Calculated properties

At the ωB97X-D3(BJ) level, the gas-phase abstraction step [Ir(EtCp)(CO)2] + CH3 → [Ir(cyclo[C(CHCH3)CHCHCHCH])(CO)2] + CH4 shows a partial atomic charge (Hirshfeld) on Ir in product 1 of 0.05 e, a length of the newly formed C–H bond in the second product of 1.10 Å, a Mayer bond order of the new C-H bond in the second product of 1.00 and a Hirshfeld charge at the C center of the second product of -0.17 e.
At the ωB97X-D3(BJ) level, the gas-phase abstraction Ir(Me-amd)(CO)2 + OH → Ir(CH3NC(CH2)NCH3)(CO)2 + H2O (Me-amd: N,N'-dimethylacetamidinate) shows a partial atomic charge (Hirshfeld) on Ir in product 1 of 0.07 e, a length of the newly formed O–H bond in the second product of 0.96 Å, a Mayer bond order of the new O-H bond in the second product of 1.00 and a Hirshfeld charge at the O center of the second product of -0.33 e.